| Formula | Space group | Theory | Remark | Alloy formation enthalpy from the Fm-3m parent compounds TiCo2Si and LiCo2Si [meV/atom] |
|---|---|---|---|---|
| LiTiCo4Si2 | P4/mmm | RPA@PBEsol | doubtful: it includes the strain energy of another functional's geometry | -7.173 |